Simulation summary

DFT-HSE06 predicts that Ta<sub>3</sub>Mn (P4/mmm) (remark: without LO-TO splitting) has a top zone-centre optical mode of 284 cm^-1.

r2SCAN+D3(BJ) gives TeSbBr (P3m1) (on the lattice of TeAsBr) an average nearest-neighbor distance ⟨d<sub>NN</sub>⟩ of 2.923 Å and a ⟨d<sub>NN</sub>⟩ (Sb site, 6-fold coordination) of 2.942 Å.

DFT-HSE06 predicts that CsRbAg<sub>2</sub>BrCl<sub>3</sub> (Cm) has a wavenumber of the lowest-lying optical phonon at the Brillouin zone centre (negative if imaginary) of 30.12 cm^-1.

rev-vdW-DF2 predicts that InGeTe<sub>2</sub> (R-3m) (+3% biaxial strain in the (0001) plane) has an atomic volume of 30.2 Å3/atom.

PBEsol+DMFT predicts that Ti<sub>3</sub>Sn (Pm-3m) has a maximum PM-phase persistent d-shell moment of 0.371 μ_B, a max. instantaneous d moment of 1.700 μ_B and a quasiparticle mass enhancement of 1.354.

DFT-PBEsol predicts that YMoSi (P4/nmm) has a wavenumber of the lowest-lying optical phonon at the Brillouin zone centre (negative if imaginary) of 133.1 cm^-1.

HSE06+D3(BJ) predicts that dehydroxylated pyrophyllite (Al2Si4O11) (P-1) (+0.75% biaxial strain in the (001) plane) (remark: without LO-TO splitting) has a top zone-centre optical mode of 1144 cm^-1.

MACE-MPA-0 (machine-learned potential) gives K<sub>2</sub>GaScO<sub>4</sub> (P2/m) a shear modulus (VRH average) of 52.47 GPa, an E<sub>VRH</sub> of 133.9 GPa, a ν<sub>H</sub> of 0.276, a longitudinal sound velocity v<sub>l</sub> (polycrystalline) of 6.530 km s⁻¹, an isotropic aggregate V<sub>S</sub> of 3.633 km s⁻¹ and a θ<sub>D</sub> from the mean sound velocity of 507.0 K.

PET-OMat-S (machine-learned potential) predicts that Ag<sub>4</sub>IClBr<sub>2</sub> (I-4) has an atomic volume of 31.6 Å3/atom.

optPBE-vdW predicts that Mg<sub>2</sub>SnGeO<sub>6</sub> (R3) has a calculated band gap E<sub>g</sub> of 2.99 eV.

DFT-HSE06 gives ordered Zr<sub>0.5</sub>Ti<sub>0.5</sub>Ni<sub>3</sub> (Cmmm) a wavenumber of the lowest-lying optical phonon at the Brillouin zone centre (negative if imaginary) of 118.2 cm^-1.

DFT (LDA) predicts that Ba<sub>2</sub>ZrTiN<sub>4</sub> (I-4) (on the lattice of Ba2HfZrN4) has a calculated band gap E<sub>g</sub> of 1.98 eV.

r2SCAN+D3(BJ) predicts that Al2PTaO8 (Cmmm) has an E<sub>f</sub> of -2.83 eV/atom.

r2SCANh predicts that Ga<sub>3</sub>AlP<sub>2</sub>As<sub>2</sub> (Pmm2) has a calculated direct gap E<sub>g</sub>,dir of 2.234 eV.

DFT-PBEsol gives B5P3Sb2 (R3m) (+2% biaxial strain in the (0001) plane) (remark: without LO-TO splitting) a top zone-centre optical mode of 778 cm^-1.

DFT-r2SCAN gives ScCo<sub>3</sub>Al<sub>2</sub> (P4/mmm) (remark: without LO-TO splitting) a top zone-centre optical mode of 403 cm^-1.

MACE-MPA-0 (machine-learned potential) predicts that ordered In<sub>1.5</sub>Al<sub>0.5</sub>O<sub>3</sub> (P-6m2) has a wavenumber of the lowest-lying optical phonon at the Brillouin zone centre (negative if imaginary) of 77.27 cm^-1.

DFT-r2SCAN gives ordered Ta<sub>0.5</sub>Nb<sub>0.5</sub>Pt (C2/m) an atomic volume of 16.2 Å3/atom.

rVV10 predicts that Hg3Sb2AsP3 (Cm) has an atomic volume of 28.4 Å3/atom.

DFT-r2SCAN gives NaSrSeCl (R3m) an E<sub>f</sub> of -2.12 eV/atom.

DFT-r2SCAN gives YbHgSn (P6<sub>3</sub>mc) (+2% biaxial strain in the (0001) plane, other dimensions held) (remark: doubtful) a density of states N(E) averaged over approximately E<sub>F</sub> ± 0.2 eV of 0.810 states/eV per atom.

PET-OMAD-S (machine-learned potential) gives Hg<sub>3</sub>ZnSeTe<sub>3</sub> (Pmm2) (+2.4% biaxial strain in the (001) plane) an E<sub>strained</sub> − E<sub>unstrained</sub> of 4.148 meV atom⁻¹ and a mean in-plane stress (negative in compression) of 0.870 GPa.

optB88-vdW predicts that LiZn<sub>2</sub>AlSe<sub>4</sub> (I-42m) (remark: doubtful: it includes the strain energy of another functional's geometry) has an E<sub>f</sub> of -0.94 eV/atom.

DSH gives Ra<sub>2</sub>YSbO<sub>6</sub> (Immm) (on the lattice of Ra2YBiO6) a calculated direct gap E<sub>g</sub>,dir of 6.220 eV.